Calculated properties

Q: What does vdW-DF give for Fe2PtPd in Pmmm?
A: The net moment is 1.6 μB/atom.